Task: estimate the r2SCAN result for Re4S4Te3Se in R3m (+1% biaxial strain in the (0001) plane, other dimensions held).
Answer: mean nearest-neighbour distance 2.480 Å, shortest Te nearest-neighbour distance 2.816 Å and maximum distance from Te to its first-shell neighbors 2.817 Å